Simulation summary

DFT-r2SCAN gives titanium incorporated on the boron sublattice in cubic boron arsenide (F-43m) (neutral, 1 unpaired electron, Ti relaxed off the site, like an interstitial beside a vacancy) (remark: rough, as its electronic state depends on the k-points) an interatomic distance from Ti to its 3rd nearest As among the neighbours of Ti and of its original site of 2.44 Å, a Ti–As stretching force constant for the 3rd nearest As among the neighbors of Ti and of its initial site of 9.0 eV/Å², a d(Ti–As) for the 4th closest As atom among the neighbours of Ti and of its initial site of 2.57 Å, a stretching constant k(Ti–As) for the 4th nearest As among atoms neighboring Ti or its starting site of 5.4 eV/Å², an interatomic distance between Ti and the 5th through 6th closest of the arsenic atoms adjacent to it or to its unrelaxed position of 2.61 Å and a Ti–As bond-stretching force constant (5th to 6th closest As atoms among the neighbours of Ti and of its original site) of 5.7 eV/Å².